Simulation summary

We ran PBEsol on amorphous Ru48Al12O40 (melt-quenched) (remark: its elements have begun to separate, so it may depend on the cell's size; a learned potential made the glass) and found that its typical Al–Al nearest-neighbor distance is 2.82 Å, its typical separation between each Al atom and its closest O atom is 1.77 Å, its typical separation between each Al atom and its closest Ru atom is 3.17 Å, its typical O–O nearest-neighbor distance is 2.54 Å, its typical separation between each O atom and its closest Ru atom is 2.01 Å and its typical Ru–Ru nearest-neighbor distance is 2.49 Å.